Computed values

Al2O3-covered GaN(0001), Ga atom (bonded to 1 O at 1.89 Å and 3 N at 1.95 to 1.96 Å; 2.3 Å from the defect's centre; 0.7 Å into the GaN from the interface at the Ga face (0001) of GaN) at interstitial H (charge +1; 2.2 Å into the GaN from the interface at the Ga face (0001) of GaN) in a stack by r2SCAN ΔSCF on HSE06 geometries (remark: atoms' shifts narrowly missed their lab check; one small model of the interface; the glass has partly ordered) -> ΔBE (Ga 2p, same atom, with defect minus without) 0.40 eV
a-HfO2/a-InGa3Zn2O8 stack, Ga atom (bonded to 3 O at 1.83 to 1.84 Å and 1 N at 1.87 Å; bonded to the added N; 6.8 Å into the amorphous InGa3Zn2O8 from the interface) at N on O's site with added H (charge 0; 4.9 Å into the amorphous InGa3Zn2O8 from the interface) in a stack by PBEsol ΔSCF on HSE06 geometries (remark: atoms' shifts narrowly missed their lab check; one small model of the interface; includes a wider rearrangement of the stack) -> ΔBE (Ga 2p, same atom, with defect minus without) -0.61 eV, initial-state contribution to the Ga 2p core-level shift relative to the same atom without the defect -0.41 eV, core-hole screening contribution to the Ga 2p shift with respect to the same atom in the absence of the defect -0.20 eV
a-In–Ga–Zn–O with cation ratio In:Ga:Zn = 1:4:1, Ga atom (with a share of the trapped electrons; neighbours O at 1.93, 1.94 and 1.94 Å; nearest metal Ga at 2.42 Å; 5.1 Å from the defect) at an O vacancy holding one H (charge -1; as H on metal; the missing O was bonded to 2 Ga; nearest metals Ga at 1.9 Å, Ga at 2.3 Å, Zn at 2.6 Å, Ga at 2.9 Å and Zn at 3.0 Å) by r2SCAN ΔSCF (remark: not checked against measurements; a learned potential made the glass; metals trap two of the electrons, and in HSE06 such forms are almost never as stable as charge +1; without the cell's charged background, about 0.2 eV higher per unit of positive charge) -> core-electron binding energy shift ΔCEBE of Ga 2p from the Ga mean in the defect-free film -0.23 eV
a-In–Ga–Zn–O with cation ratio In:Ga:Zn = 3:2:1, Ga atom (with a share of the trapped electrons; neighbours O at 1.86, 1.93 and 2.14 Å; nearest metal Zn at 2.33 Å; 1.82 Å from the defect) at an O vacancy holding one H (charge -1; as H on metal; the missing O was bonded to 1 In, 1 Ga and 2 Zn; nearest metals Ga at 1.8 Å, Zn at 1.8 Å, In at 2.4 Å, Zn at 2.4 Å and Ga at 2.6 Å) by LAK ΔSCF on r2SCAN geometries (remark: not checked against measurements; a learned potential made the glass; it may ionize in a larger cell; metals trap two of the electrons, and in HSE06 such forms are almost never as stable as charge +1; without the cell's charged background, about 0.2 eV higher per unit of positive charge) -> core-electron binding energy shift ΔCEBE of Ga 2p from the Ga mean in the defect-free film -0.69 eV
amorphous Ga-Zn-O with Ga:Zn = 1:1, Ga atom (with a share of the trapped electrons; neighbours O at 1.89, 1.89 and 1.90 Å; nearest metal Zn at 2.51 Å; 3.22 Å from the defect) at interstitial H (charge -1; as a hydroxyl; nearest metals Zn at 2.5 Å, Ga at 2.5 Å, Zn at 2.5 Å, Ga at 2.6 Å and Ga at 3.0 Å) by HSE06 ΔSCF on r2SCAN geometries (remark: not checked against measurements; a learned potential made the glass; metals trap two of the electrons; includes a lasting rearrangement of the glass; without the cell's charged background, about 0.2 eV higher per unit of positive charge) -> core-electron binding energy shift ΔCEBE of Ga 2p from the Ga mean in the defect-free film -1.05 eV
GaN capped with SiO2 on its polar surfaces, Ga atom (bonded to 1 O at 1.89 Å and 3 N at 1.89 to 1.95 Å; bonded to the added O; 1.5 Å into the GaN from the interface at the N face (000-1) of GaN) at an N dangling bond (backed by three Ga) with O in place of the N (charge 0; 1.1 Å into the GaN from the interface at the N face (000-1) of GaN) in a stack by PBEsol ΔSCF on HSE06 geometries (remark: atoms' shifts narrowly missed their lab check; one small model of the interface) -> ΔBE (Ga 2p, same atom, with defect minus without) 0.19 eV, initial-state contribution to the Ga 2p core-level shift relative to the same atom without the defect 0.09 eV, core-hole screening contribution to the Ga 2p shift with respect to the same atom in the absence of the defect 0.10 eV
a-In–Ga–Zn–O with cation ratio In:Ga:Zn = 3:1:1, Ga atom (neighbours O at 1.86, 1.96, 1.97 and 2.31 Å; H at 1.55 Å; nearest metal Zn at 2.84 Å; 1.55 Å from the defect) at an O vacancy holding two H (charge 0; as two H on metals; the missing O was bonded to 1 In and 2 Ga; nearest metals Ga at 2.0 Å, Ga at 2.2 Å, In at 2.7 Å, In at 3.4 Å and In at 3.6 Å) by HSE06 ΔSCF on r2SCAN geometries (remark: not checked against measurements; a learned potential made the glass) -> core-electron binding energy shift ΔCEBE of Ga 2p from the Ga mean in the defect-free film -0.12 eV
amorphous In-Ga-O with In:Ga = 2:1, Ga atom (with a share of the trapped electrons; neighbours O at 1.80, 1.85 and 1.86 Å; nearest metal In at 2.63 Å; 3.66 Å from the defect) at interstitial H (charge -1; as a hydroxyl; nearest metals In at 2.6 Å, In at 2.6 Å, In at 2.6 Å, Ga at 2.8 Å and In at 2.9 Å) by HSE06 ΔSCF on r2SCAN geometries (remark: not checked against measurements; a learned potential made the glass; it may ionize in a larger cell; metals trap two of the electrons, and in HSE06 such forms are almost never as stable as charge +1; without the cell's charged background, about 0.2 eV higher per unit of positive charge) -> core-electron binding energy shift ΔCEBE of Ga 2p from the Ga mean in the defect-free film -0.60 eV
amorphous form of Ga2O3, Ga atom (with a share of the trapped electrons; neighbours O at 1.85, 1.88 and 1.92 Å; nearest metal Ga at 2.42 Å; 2.95 Å from the defect) at interstitial H (charge -1; as a hydroxyl; nearest metals Ga at 2.4 Å, Ga at 2.5 Å, Ga at 2.8 Å, Ga at 3.0 Å and Ga at 3.0 Å) by LAK ΔSCF on r2SCAN geometries (remark: not checked against measurements; a learned potential made the glass; metals trap two of the electrons; includes a lasting rearrangement of the glass; without the cell's charged background, about 0.2 eV higher per unit of positive charge) -> core-electron binding energy shift ΔCEBE of Ga 2p from the Ga mean in the defect-free film -0.05 eV
a-In–Ga–Zn–O with cation ratio In:Ga:Zn = 1:3:2, Ga atom (neighbours O at 1.82, 1.86 and 1.93 Å; H at 1.55 Å; nearest metal Ga at 3.20 Å; 1.55 Å from the defect) at an O vacancy with one H 3.9 Å away (charge -1; as H on metal; the missing O was bonded to 2 Ga and 1 Zn; the metals nearest to the vacant site are Zn at 1.2 Å, Ga at 1.8 Å, Ga at 2.2 Å, Zn at 3.1 Å and Zn at 3.6 Å) by r2SCAN ΔSCF (remark: not checked against measurements; a learned potential made the glass; metals trap two of the electrons, and in HSE06 such forms are almost never as stable as charge +1; includes a lasting rearrangement of the glass; without the cell's charged background, about 0.2 eV higher per unit of positive charge) -> core-electron binding energy shift ΔCEBE of Ga 2p from the Ga mean in the defect-free film -0.38 eV
amorphous Ga-Zn-O with Ga:Zn = 1:2, metal with a share of the trapped electrons at an O vacancy (charge 0) by r2SCAN ΔSCF (remark: not checked against measurements; a learned potential made the glass; some sites include a lasting rearrangement of the glass) -> average Ga 2p binding energy shift for 27 sites occupied by Ga, with respect to the Ga average in the defect-free film -0.36 eV, minimum Ga 2p core-level shift (CLS) across 27 Ga sites, referenced to the mean Ga binding energy in the defect-free film -1.09 eV, Ga 2p core-level shift (CLS) from the mean Ga 2p BE of the defect-free film, maximum across the 27 sites that are Ga 0.07 eV, Ga 2p ΔBE spread (1σ over the 27 selected sites that are Ga) 0.28 eV, average Ga 2p chemical shift for gallium bonded to 3 O (24 sites, relative to the mean gallium binding energy in the defect-free film) -0.40 eV, average Ga 2p chemical shift for gallium bonded to 4 O (3 sites, relative to the mean gallium binding energy in the defect-free film) -0.05 eV
amorphous Ga-Zn-O with Ga:Zn = 1:5, Ga atom (with a share of the trapped electrons; neighbours O at 1.91, 1.93 and 2.00 Å; nearest metal Zn at 2.60 Å; 1.48 Å from the defect) at an O vacancy (charge 0; the missing O was bonded to 1 Ga and 2 Zn; nearest metals Ga at 1.5 Å, Zn at 1.5 Å, Zn at 2.2 Å, Zn at 3.2 Å and Zn at 3.6 Å) by HSE06 ΔSCF on r2SCAN geometries (remark: not checked against measurements; a learned potential made the glass) -> core-electron binding energy shift ΔCEBE of Ga 2p from the Ga mean in the defect-free film -0.50 eV